Simulation summary

With PET-OMat-S (machine-learned potential), we obtain for a neutral native selenium interstitial (Se_i) in orthorhombic SnZnMnSe4 in Imma (28-atom host supercell, chemical potentials taken from the elemental phases) an energy of formation of 1.45 eV.
With r2SCAN, we obtain for a neutral Cd vacancy (next to 4 Se) in Cd2Zn3SSe4 in R3m (30-atom cell, from the pure elements) an energy of formation of 3.39 eV.
Calculations on a neutral Sc-on-Mg antisite in MgSc2InN in P4/mmm (30-atom cell, from the pure elements) with HSE06 (remark: doubtful: it includes the strain energy of another functional's geometry) yield an energy of formation of -1.07 eV.
With r2SCAN, we obtain for a neutral cobalt vacancy (VCo) in trigonal Ga3Co2Ti3 in P31m (24-atom host supercell, chemical potentials taken from the elemental phases) an energy of formation of 1.00 eV.
Calculations on a neutral gold vacancy (VAu) in tetragonal AgAuZr6 in I4/mmm (32-atom host supercell, chemical potentials taken from the elemental phases) with SOGGA11 (remark: doubtful: it includes the strain energy of another functional's geometry) yield an energy of formation of 2.05 eV.
With HSE06, we obtain for a neutral N vacancy (next to 1 Hf and 5 Ti) in HfTi2N3 in P4/nmm (48-atom cell, from the pure elements) (remark: doubtful: it includes the strain energy of another functional's geometry) an energy of formation of 2.88 eV.
Calculations on neutral antisite silicon on the boron sublattice (SiB) in tetragonal Mn2LaBSi2 in P4/mmm (24-atom host supercell, chemical potentials taken from the elemental phases) with PBEsol yield an energy of formation of 1.65 eV.
With MS-PBEl, we obtain for a neutral Al vacancy in InAlS2 in Pnma (32-atom cell, from the pure elements) (remark: doubtful: it includes the strain energy of another functional's geometry) an energy of formation of 1.79 eV.
Calculations on neutral antisite magnesium on the tin sublattice (MgSn) in monoclinic SnGa2MgN4 in Pm (32-atom host supercell, chemical potentials taken from the elemental phases) with LDA (remark: doubtful: it includes the strain energy of another functional's geometry) yield an energy of formation of 1.16 eV.
Calculations on neutral antisite boron on the arsenic sublattice (BAs) (next to 2 Ga and 2 In) in tetragonal Ga4InBAs6 in P-4m2 (24-atom host supercell, chemical potentials taken from the elemental phases) with r2SCAN+rVV10 yield an energy of formation of 2.65 eV.
Calculations on neutral interstitial carbon (C_i) in tetragonal Sn2In4Au3 in I-4m2 (45-atom host supercell, chemical potentials taken from the elemental phases) with rev-vdW-DF2 (remark: doubtful: it includes the strain energy of another functional's geometry) yield an energy of formation of 4.08 eV.
Calculations on a neutral native arsenic interstitial (As_i) in monoclinic Ga4InAsSb4 in Cm (30-atom host supercell, chemical potentials taken from the elemental phases) with PET-OMat-S (machine-learned potential) yield an energy of formation of 2.11 eV.
With rVV10, we obtain for a neutral Te vacancy (site 3 of 6) in WMo3S2Te6 in Cm (24-atom cell, from the pure elements) an energy of formation of 2.72 eV.
With HSE06, we obtain for a neutral indium vacancy (VIn) (site 2 of 4) in orthorhombic GaIn7P4As4 in Pmm2 (32-atom host supercell, chemical potentials taken from the elemental phases) (remark: doubtful: it includes the strain energy of another functional's geometry) an energy of formation of 4.89 eV.
Calculations on a neutral Se vacancy (site 1 of 4) in In3Ga5Se4S4 in P1 (32-atom cell, from the pure elements) with optB88-vdW (remark: doubtful: it includes the strain energy of another functional's geometry) yield an energy of formation of 1.69 eV.
Calculations on neutral antisite copper on the palladium sublattice (CuPd) (site 2 of 4) in tetragonal CuPd9Zr2 in P4/mmm (24-atom host supercell, chemical potentials taken from the elemental phases) with rMS-RPBEl (remark: doubtful: it includes the strain energy of another functional's geometry) yield an energy of formation of 0.64 eV.